In experiments on the (110) surface of GaP (F-43m), the surface energy is 0.94 J/m² ((110) face, fracture energy, fracture experiments). At the PBEsol+D3(BJ) level, a GaP(110) slab (film 17.3 angstroms in thickness) shows an E_surf of 1.2 J m⁻².
According to PBE+D4, the (11-20) surface of GaAlAsBi (R3m) (12.6 Å film) (remark: doubtful: it includes the strain energy of another functional's geometry) has an E_surf of 0.5 J m⁻².
At the vdW-DF level, a TiTaGe2Si2(110) slab (F222) (film 6.3 angstroms in thickness) (remark: doubtful: it includes the strain energy of another functional's geometry) shows an E_surf of 1.4 J m⁻².
At the LDA level, the (001) surface of AgCuF4 (P21/c) (8.6 Å film) (remark: doubtful: it includes the strain energy of another functional's geometry) shows an E_surf of 0.3 J m⁻².
At the PBE+D3(BJ) level, the (110) surface of MgCdSe2 (I-42d) (6.4 Å film) (remark: doubtful: it includes the strain energy of another functional's geometry) shows an E_surf of 0.6 J m⁻².
In experiments on Fe2O3 (R-3c), the mean surface energy is 1.357 J/m². According to rigid-ion Morse (force field), a Fe2O3(0001) slab (R-3c) (film 6.6 angstroms in thickness) has an E_surf of 3.6 J m⁻².
At the PBEsol level, a Ge5S2Te3(010) slab (Cm) (film 6.0 angstroms in thickness) shows an E_surf of 0.4 J m⁻².
At the PET-MAD-S 1.6 (machine-learned potential) level, a VMn(110) slab (Pm-3m) (film 4.0 angstroms in thickness) shows an E_surf of 3.5 J m⁻².
According to CHGNet 0.3.0 (machine-learned potential), a Sc3CoC4(100) slab (Immm) (film 5.1 angstroms in thickness) has an E_surf of 1.3 J m⁻².
At the PBE+D3(BJ) level, a Ga2AlAs3(11-20) slab (P3m1) (film 4.0 angstroms in thickness) (remark: doubtful: it includes the strain energy of another functional's geometry) shows an E_surf of 0.7 J m⁻².
At the PBEsol level, a Mg3Zn2O5(001) slab (Immm) (film 22.5 angstroms in thickness) shows an E_surf of 2.2 J m⁻².
At the CHGNet 0.3.0 (machine-learned potential) level, a KFe2As2(101) slab (I4/mmm) (film 3.6 angstroms in thickness) shows an E_surf of 0.7 J m⁻².
According to r2SCAN+SOC, a Th3Si2(101) slab (P4/mbm) (film 7.3 angstroms in thickness) (remark: doubtful: it includes the strain energy of another functional's geometry) has an E_surf of 1.6 J m⁻².
According to PBE, the (100) surface of MnP-type IrSi (Pnma) (8.4 Å film) has an E_surf of 2.5 J m⁻².
Experimentally, Al (fcc, Fm-3m) has a mean surface energy of 1.1 J/m². According to PBE, a hcp Al(10-10) slab (P63/mmc) (film 7.4 angstroms in thickness) has an E_surf of 0.8 J m⁻².
According to PET-OMAD-S (machine-learned potential), a Ga3AlAs4(11-20) slab (R3m) (film 8.0 angstroms in thickness) has an E_surf of 0.7 J m⁻².
According to PBE, a ZrTi2N3(10-10) slab (P-3m1) (film 8.0 angstroms in thickness) has an E_surf of 2.5 J m⁻².
At the TPSS level, a corundum-type In2O3(0001) slab (R-3c) (film 7.3 angstroms in thickness) (remark: doubtful: it includes the strain energy of another functional's geometry) shows an E_surf of 1.1 J m⁻².
According to PBEsol, the (11-20) surface of MgZn2O3 (P3m1) (9.7 Å film) has an E_surf of 1.2 J m⁻².
At the PBEsol level, a HgP4(010) slab (P21/c) (film 15.6 angstroms in thickness) shows an E_surf of 0.6 J m⁻².
Experiment gives Ti (phase not stated) a mean surface energy of 1.69 J/m² (solid-vapor, at the melting point). According to LDA, an omega-phase Ti(0001) slab (film 12.1 angstroms in thickness) (remark: doubtful: it includes the strain energy of another functional's geometry) has an E_surf of 2.2 J m⁻².
At the PET-OMAD-S (machine-learned potential) level, a CuZnAl4(100) slab (I422) (film 9.1 angstroms in thickness) shows an E_surf of 1.1 J m⁻².
At the PBE level, an In5P3As2(100) slab (I-4m2) (film 4.3 angstroms in thickness) shows an E_surf of 0.4 J m⁻².
At the r2SCAN level, the (101) surface of C16 Zr2Ni (I4/mcm) (4.0 Å film) shows an E_surf of 1.8 J m⁻².